Simulation summary

| compound | symmetry | system | theory | remark | result | lab value |
|---|---|---|---|---|---|---|
| TaP | I41md | (110) surface, 7.0 Å film | GGA-PBEsol | - | surface energy σ 2.63 J/m2 | - |
| Al₄SbAs₃ | P4̄3m, cubic | - | GGA-PBE | - | length of lattice vector a 5.859 angstrom | - |
| cubic perovskite BaTiO₃ | - | - | LAK | - | CBM effective mass 0.67 m_0 | BaTiO3 (P4mm): electron mass = 6.5 m_e |
| Mo₂WO₉ | Cmmm, orthorhombic | - | MACE-MPA-0 (machine-learned potential) | - | Debye temperature Θ_D from the average sound velocity 586.7 K | - |
| HfTe₂ | P3̄m1, trigonal | neutral O at an interstitial site, periodic cell with 27 atoms | PBE+D3(BJ) | - | DOS within ~0.4 eV of E_F 0.242 states/eV per atom | - |
| Na₃LiI₄ | R3̄m, rhombohedral | (101̄0)-oriented surface, 5.2 Å slab | WC | - | calculated bandgap energy 3.25 eV | - |
| Bi8Te5Se | P2/m | - | PBE+D3(BJ) | - | density ρ 8.536 g cm⁻³; avg. NN distance r_NN 3.081 angstrom; length of lattice vector a 7.635 angstrom; cell parameter along the b axis 4.414 angstrom; unit cell dimension c 14.03 angstrom; conventional-cell β 100.7 ° | - |
| M'-type YTaO₄ | - | neutral Y on the Ta site, periodic cell with 24 atoms | mBJ | - | total spin magnetic moment of the cell 2 μB; maximum site-projected spin moment 0.707 μB | - |
| W₄Se₇Te | P3m1, trigonal | neutral W vacancy (site 3 of 4), 36-atom host supercell, chemical potentials taken from the elemental phases | GGA-PBE | doubtful: it includes the strain energy of another functional's geometry | formation energy E_f 4.59 eV | - |
| Zr₂CS MAX phase | P6₃/mmc, hexagonal | Se on the S site, substituted fraction x = 1/8 | AM05 | - | DOS within ~0.4 eV of E_F 0.237 states/eV per atom | - |
| LaCl3 | P-3 | S substituting for Cl, 1 in 18 | GGA-PBE | - | total spin magnetic moment of the cell 1 μB; maximum site-projected spin moment 0.655 μB | - |
| Si₇Ge | P4̄3m, cubic | As on the Ge site, substituted fraction x = 1/4 | r2SCAN meta-GGA | doubtful | total spin magnetic moment of the cell 0.462 μB; maximum site-projected spin moment 0.010 μB | - |
| rhombohedral Al4C3 | R-3m | (10-11) surface, 5.8 Å film | GGA-PBEsol | - | EA 2.61 eV | - |
| PbZnSeTe | R3m, rhombohedral | - | HSE06 hybrid DFT | - | calculated bandgap energy 0.91 eV | - |
| AlBN₂ | R3m, rhombohedral | (112̄0)-oriented surface, 4.3 Å slab | HSE06@PBE | - | calculated E_g^dir 2.416 eV | - |
| w-BN | - | (112̄0)-oriented surface, 11.5 Å slab | WC | doubtful: it includes the strain energy of another functional's geometry | surface energy σ 2.80 J/m2 | - |
| Td-WSe₂ | Pmn2₁, orthorhombic | - | optB88-vdW | - | calculated energy gap between occupied and unoccupied states 0.000 eV | - |
| Cd2Ag2AsPO8 | Amm2 | - | GGA-PBEsol | - | density ρ 6.212 g cm⁻³; avg. NN distance r_NN 1.810 angstrom; length of lattice vector a 6.935 angstrom; cell parameter along the b axis 5.663 angstrom; unit cell dimension c 9.181 angstrom; mean bond length at the P site for 4-fold coordination 1.562 angstrom | - |
| ZnSiP2 | P3m1 | Cu substituting for Zn, 11.1% Cu | GGA-PBEsol | doubtful: the k-mesh, or the interpolation on it, may be too coarse | DOS within ~0.4 eV of E_F 0.215 states/eV per atom | - |
| TiTaSi₂ | Immm, orthorhombic | (100)-oriented surface, 7.1 Å slab | GGA-PBE | - | surface energy σ 1.98 J/m2 | - |
| CsRbCl2 | P-3m1 | - | PET-OMAD-S (machine-learned potential) | - | enthalpy of formation -1.96 eV/atom | - |
| MoSiC₂ | P6₃mc, hexagonal | - | GGA-PBE | without LO-TO splitting | maximum zone-center phonon frequency (no LO-TO splitting) 761 cm⁻¹ | - |
| TiTaSi₄ | F222, orthorhombic | (110)-oriented surface, 8.3 Å slab | DFT-LDA | - | DOS within ~0.2 eV of E_F 0.571 states/eV per atom | - |
| TiSi | Cmmm, orthorhombic | (100)-oriented surface, 3.7 Å slab | GGA-PBE | doubtful | DOS within ~0.2 eV of E_F 1.070 states/eV per atom | - |